Calculated properties

Within optB88-vdW//r2SCAN+rVV10, the reaction O-H* + Ru(EtCp)(dmpd) → O-Ru(dmpd)* + EtCpH (Ru(EtCp)(dmpd) = (2,4-dimethylpentadienyl)(ethylcyclopentadienyl)ruthenium) on amorphous Ta₂O₅ with 4.7×10¹⁴ OH/cm² (surface cell area 1.27 nm²) (remark: not checked against measurements; one patch of a glass that a learned potential made; the slab has a lower form) is found to have an E(adsorbed products) − E(separated reactants) of -1.04 eV, a ΔE, separated reactants → separated products of 1.11 eV and an E_des of the gaseous product of 2.15 eV.

Bis(cyclopentadienyl)ruthenium adsorbed on clean C54-TiSi₂(001) (surface cell area 1.57 nm²) was studied in transition-state theory on rev-vdW-DF2//r2SCAN+rVV10 (remark: not checked against measurements; includes a rearrangement of the surface; the adsorbed molecule has a nearly broken bond; the slab has a lower form), where its Ea(molecular desorption, 250 °C) in the Arrhenius rate law equals 2.06 eV, its log10 of the first-order rate constant for molecular desorption in s⁻¹ at 150 °C equals -7.8, its log10 of the first-order rate constant for molecular desorption in s⁻¹ at 250 °C equals -3.0, its log10 of the first-order rate constant for molecular desorption in s⁻¹ at 350 °C equals 0.1 and its log10 of the first-order rate constant for molecular desorption in s⁻¹ at 450 °C equals 2.4.

Within ωB97M-V//r2SCAN+rVV10, the reaction La(hfac)* + Cl* + Hhfac(g) → La(hfac)2* + HCl(g) at a top La atom (originally bonded to 8 Cl) on (101̄0) LaCl₃ surface (1.96 nm² supercell) (remark: not checked against measurements) is found to have a reaction energy for uptake of the ligand of -0.43 eV.

An In atom (bonded to 5 O at 2.09 to 2.19 Å) in amorphous In-Ga-Zn oxide (In:Ga:Zn = 5:1:3) (defect-free, quenched sample 3) was studied in LAK on r2SCAN geometries (remark: such values missed their lab check, which had only other elements; a learned potential made the glass; the sign means little, as η is near 1), where its ¹¹⁵In NQCC (C_Q) equals 229 MHz.

Within ωB97M-V//ωB97X-D3(BJ), gaseous SiEt(NMe2)3 (name: tris(dimethylamino)(ethyl)silane) is found to have a positive-ion energy change on relaxing from the neutral's geometry of -0.38 eV.

Within PBEsol + harmonic transition-state theory on rescaled r2SCAN geometries and vibrations, migration of the phosphorus interstitial in copper dialuminide (CuAl₂) (I4/mcm, tetragonal) (in the (001) plane, where transport is slowest) (remark: not checked against measurements; most of the impurity would be trapped at vacancies, so a measured diffusivity would be lower) is found to have a log10 diffusivity (m²/s, T = 100 °C) of -23.5, a log10 diffusivity (m²/s, T = 400 °C) of -15.7, a log10 diffusivity (m²/s, T = 800 °C) of -12.0, an Arrhenius activation energy Ea of diffusion at 400 °C of 1.30 eV and a base-10 logarithm of the Arrhenius prefactor for diffusion in m²/s at 400 °C of -5.9.

the gas-phase dissociation BF2Cl → BFCl + F was studied in PBE0-D3(BJ)//ωB97X-D3(BJ) (remark: not checked against measurements), where its D_0 equals 7.03 eV.

Interstitial F in β-Ga2O3 (C2/m) (charge -1) was studied in DFT-r2SCAN, where its F–O distance (4th to 5th nearest O atoms) equals 2.43 Å, its F–O stretching force constant for the 4th to 5th nearest O atoms equals 4.7 eV/Å², its distance between F and its 6th closest O neighbour equals 2.46 Å and its k_stretch(F–O) for the 6th nearest O equals 4.6 eV/Å².